Calculated properties

Compound  Space group  Functional  Result  expt.
Rb3BiPu2O9  P3m1  r²SCAN shifted to the HSE06 gap  static refractive index n(0) 2.39; high-frequency relative permittivity 5.72; refractive index n (λ = 589 nm) 2.65; long-wavelength birefringence 0.004; birefringence value (Δn) at λ = 589 nm 0.019; direct optical absorption onset E_onset at 1 μm⁻¹ 2.36 eV  -
sodium thallium indium oxide (Na3Tl2InO6)  C2/m, #12  r²SCAN shifted to the HSE06 gap  static refractive index n(0) 2.05; high-frequency relative permittivity 4.19; refractive index n (λ = 589 nm) 2.15; long-wavelength birefringence 0.108; birefringence value (Δn) at λ = 589 nm 0.119; direct optical absorption onset E_onset at 1 μm⁻¹ 2.89 eV  -
Na8GeP4  Fd-3m  r²SCAN shifted to the HSE06 gap  static refractive index n(0) 2.53; high-frequency relative permittivity 6.38; refractive index n (λ = 589 nm) 2.72; direct optical absorption onset E_onset at 1 μm⁻¹ 1.17 eV; calculated absorption edge offset above E_g 0.12 eV; direct optical absorption onset E_onset at 10 μm⁻¹ 2.30 eV  -
SbOF  Pbca  r²SCAN+rVV10 shifted to the HSE06 gap  static refractive index n(0) 1.95; high-frequency relative permittivity 3.79; refractive index n (λ = 589 nm) 2.00; long-wavelength birefringence 0.071; birefringence value (Δn) at λ = 589 nm 0.081; V-number 26  -
sodium cobalt fluoride (Na3CoF7)  Cm, #8  r²SCAN+U shifted to the HSE06 gap  static refractive index n(0) 1.63; high-frequency relative permittivity 2.65; long-wavelength birefringence 0.187; birefringence value (Δn) at λ = 589 nm 2.473; direct optical absorption onset E_onset at 1 μm⁻¹ 2.08 eV; calculated absorption edge offset above E_g 0.01 eV  -
cerium indium telluride (CeInTe2)  R-3m, #166  r²SCAN+rVV10 shifted to the HSE06 gap  static refractive index n(0) 3.31; high-frequency relative permittivity 10.9; refractive index n (λ = 589 nm) 3.94; long-wavelength birefringence 0.073; birefringence value (Δn) at λ = 589 nm 0.180; direct optical absorption onset E_onset at 1 μm⁻¹ 0.92 eV  -
rubidium gallium bromide (Rb4GaBr5)  I4, #79  r²SCAN+rVV10 shifted to the HSE06 gap  static refractive index n(0) 1.73; high-frequency relative permittivity 2.99; refractive index n (λ = 589 nm) 1.77; long-wavelength birefringence 0.010; birefringence value (Δn) at λ = 589 nm 0.014; V-number 22  -
C14H22N2Sn  Cmcm, #63  r²SCAN+rVV10 shifted to the HSE06 gap  static refractive index n(0) 1.83; high-frequency relative permittivity 3.35; refractive index n (λ = 589 nm) 1.93; long-wavelength birefringence 0.308; birefringence value (Δn) at λ = 589 nm 0.439; direct optical absorption onset E_onset at 1 μm⁻¹ 3.05 eV  -
sodium zirconium molybdenum oxide (Na2ZrMo3O12)  C2/c, #15  r²SCAN shifted to the HSE06 gap  static refractive index n(0) 2.12; high-frequency relative permittivity 4.50; refractive index n (λ = 589 nm) 2.19; long-wavelength birefringence 0.079; birefringence value (Δn) at λ = 589 nm 0.087; V-number 24  -
bismuth indium gallium oxide (Bi2InGaO6)  P21/c, #14  r²SCAN shifted to the HSE06 gap + spin-orbit coupling  static refractive index n(0) 2.44; high-frequency relative permittivity 5.96; refractive index n (λ = 589 nm) 2.57; long-wavelength birefringence 0.051; birefringence value (Δn) at λ = 589 nm 0.061; V-number 14  -
Cs8Br3Cl4F  C2/m, #12  r²SCAN+rVV10 shifted to the HSE06 gap  static refractive index n(0) 1.59; high-frequency relative permittivity 2.53; refractive index n (λ = 589 nm) 1.61; long-wavelength birefringence 0.002; birefringence value (Δn) at λ = 589 nm 0.002; V-number 44  -
Sr8As3PBr4  R-3m, #166  r²SCAN+rVV10 shifted to the HSE06 gap  static refractive index n(0) 2.30; high-frequency relative permittivity 5.29; refractive index n (λ = 589 nm) 2.63; long-wavelength birefringence 0.023; birefringence value (Δn) at λ = 589 nm 0.158; direct optical absorption onset E_onset at 1 μm⁻¹ 2.24 eV  -
RbRhS2  R-3m  r²SCAN shifted to the HSE06 gap  static refractive index n(0) 2.82; high-frequency relative permittivity 7.96; refractive index n (λ = 589 nm) 3.24; long-wavelength birefringence 0.557; birefringence value (Δn) at λ = 589 nm 0.800; direct optical absorption onset E_onset at 1 μm⁻¹ 2.40 eV  -
thallium indium gallium telluride (Tl2InGaTe4)  I-42m, #121  r²SCAN+rVV10 shifted to the HSE06 gap  static refractive index n(0) 3.38; high-frequency relative permittivity 11.4; refractive index n (λ = 589 nm) 4.19; long-wavelength birefringence 0.145; birefringence value (Δn) at λ = 589 nm 0.389; direct optical absorption onset E_onset at 1 μm⁻¹ 1.47 eV  -
yttrium titanium fluoride (YTiF6)  Immm, #71  r²SCAN+U shifted to the HSE06 gap  static refractive index n(0) 1.41; high-frequency relative permittivity 1.99; refractive index n (λ = 589 nm) 1.42; long-wavelength birefringence 0.002; birefringence value (Δn) at λ = 589 nm 0.002; V-number 57  -
As2P  P1, #1  r²SCAN shifted to the HSE06 gap  static refractive index n(0) 3.60; high-frequency relative permittivity 13.0; refractive index n (λ = 589 nm) 4.54; long-wavelength birefringence 0.402; birefringence value (Δn) at λ = 589 nm 1.069; direct optical absorption onset E_onset at 1 μm⁻¹ 1.39 eV  -
niobium oxide (Nb2O5)  P212121, #19  r²SCAN shifted to the HSE06 gap  static refractive index n(0) 2.10; high-frequency relative permittivity 4.43; refractive index n (λ = 589 nm) 2.17; long-wavelength birefringence 0.076; birefringence value (Δn) at λ = 589 nm 0.081; V-number 24  Nb2O5 (B, C2/c): refractive index 2.64 (at 632.8 nm)
KUO2(CO3)  P63/mmc, #194  r²SCAN+U shifted to the HSE06 gap  static refractive index n(0) 1.71; high-frequency relative permittivity 2.93; refractive index n (λ = 589 nm) 1.73; long-wavelength birefringence 0.118; birefringence value (Δn) at λ = 589 nm 0.122; V-number 60  -
C6H6N4O4  Cc  r²SCAN+rVV10 shifted to the HSE06 gap  static refractive index n(0) 2.15; high-frequency relative permittivity 4.62; refractive index n (λ = 589 nm) 2.71; long-wavelength birefringence 1.044; birefringence value (Δn) at λ = 589 nm 1.858; direct optical absorption onset E_onset at 1 μm⁻¹ 2.33 eV  -
BaSeO3  Pnma, #62  r²SCAN shifted to the HSE06 gap  static refractive index n(0) 1.82; high-frequency relative permittivity 3.31; refractive index n (λ = 589 nm) 1.85; long-wavelength birefringence 0.065; birefringence value (Δn) at λ = 589 nm 0.070; V-number 41  -
ThSe3  P21/m  r²SCAN+rVV10 shifted to the HSE06 gap  static refractive index n(0) 2.60; high-frequency relative permittivity 6.76; refractive index n (λ = 589 nm) 2.79; long-wavelength birefringence 0.376; birefringence value (Δn) at λ = 589 nm 0.481; direct optical absorption onset E_onset at 1 μm⁻¹ 2.51 eV  -
lithium cerium indium chloride (LiCeIn2Cl6)  C2/m, #12  r²SCAN+U shifted to the HSE06 gap  static refractive index n(0) 1.83; high-frequency relative permittivity 3.36; refractive index n (λ = 589 nm) 1.87; long-wavelength birefringence 0.022; birefringence value (Δn) at λ = 589 nm 0.023; V-number 32  -
rubidium lead uranium oxide (Rb2PbUO6)  Fm-3m, #225  r²SCAN shifted to the HSE06 gap + spin-orbit coupling  static refractive index n(0) 2.24; high-frequency relative permittivity 5.02; refractive index n (λ = 589 nm) 2.41; direct optical absorption onset E_onset at 1 μm⁻¹ 2.64 eV; calculated absorption edge offset above E_g 0.05 eV; direct optical absorption onset E_onset at 10 μm⁻¹ 2.87 eV  -
VOBr2  Immm  r²SCAN+U+rVV10 shifted to the HSE06 gap  static refractive index n(0) 2.82; high-frequency relative permittivity 7.96; refractive index n (λ = 589 nm) 3.24; long-wavelength birefringence 0.886; birefringence value (Δn) at λ = 589 nm 1.844; direct optical absorption onset E_onset at 1 μm⁻¹ 1.10 eV  -
C7H10CoN2O11  P-1, #2  r²SCAN+U+rVV10 shifted to the HSE06 gap  static refractive index n(0) 1.87; high-frequency relative permittivity 3.49; refractive index n (λ = 589 nm) 2.04; long-wavelength birefringence 0.584; birefringence value (Δn) at λ = 589 nm 0.883; direct optical absorption onset E_onset at 1 μm⁻¹ 2.48 eV  -
sodium nickel tin oxide (Na3Ni2SnO6)  P-1, #2  r²SCAN+U shifted to the HSE06 gap  static refractive index n(0) 2.09; high-frequency relative permittivity 4.35; refractive index n (λ = 589 nm) 2.82; long-wavelength birefringence 0.491; birefringence value (Δn) at λ = 589 nm 1.701; direct optical absorption onset E_onset at 1 μm⁻¹ 2.11 eV  -
sodium gold selenide (Na5AuSe12)  P21, #4  r²SCAN+rVV10 shifted to the HSE06 gap  static refractive index n(0) 2.80; high-frequency relative permittivity 7.83; refractive index n (λ = 589 nm) 2.69; long-wavelength birefringence 0.163; birefringence value (Δn) at λ = 589 nm 0.851; direct optical absorption onset E_onset at 1 μm⁻¹ 1.64 eV  -
Nb2Co2GaBi intermetallic  I-42d, #122  r²SCAN shifted to the HSE06 gap  static refractive index n(0) 4.64; high-frequency relative permittivity 21.6; refractive index n (λ = 589 nm) 7.08; long-wavelength birefringence 0.001; birefringence value (Δn) at λ = 589 nm 0.342; direct optical absorption onset E_onset at 1 μm⁻¹ 1.64 eV  -
manganese rhodium selenide (MnRh2Se4)  Fd-3m, #227  r²SCAN shifted to the HSE06 gap  static refractive index n(0) 3.57; high-frequency relative permittivity 12.7; refractive index n (λ = 589 nm) 4.22; direct optical absorption onset E_onset at 1 μm⁻¹ 1.53 eV; calculated absorption edge offset above E_g 0.08 eV; direct optical absorption onset E_onset at 10 μm⁻¹ 1.77 eV  -
strontium yttrium palladium oxide (SrY2PdO6)  P21/c, #14  r²SCAN shifted to the HSE06 gap  static refractive index n(0) 2.16; high-frequency relative permittivity 4.68; refractive index n (λ = 589 nm) 2.25; long-wavelength birefringence 0.013; birefringence value (Δn) at λ = 589 nm 0.014; V-number 17  -
β-PdCl2  -  r²SCAN+rVV10 shifted to the HSE06 gap  static refractive index n(0) 2.42; high-frequency relative permittivity 5.84; refractive index n (λ = 589 nm) 2.73; long-wavelength birefringence 0.038; birefringence value (Δn) at λ = 589 nm 0.061; direct optical absorption onset E_onset at 1 μm⁻¹ 2.69 eV  PdCl2 (monoclinic, P21/c): refractive index 1.75 (at 589 nm, least principal value)
strontium palladium sulfide (SrPd2S4)  P21/m, #11  r²SCAN shifted to the HSE06 gap  static refractive index n(0) 2.95; high-frequency relative permittivity 8.69; refractive index n (λ = 589 nm) 3.73; long-wavelength birefringence 0.100; birefringence value (Δn) at λ = 589 nm 0.269; direct optical absorption onset E_onset at 1 μm⁻¹ 2.06 eV  -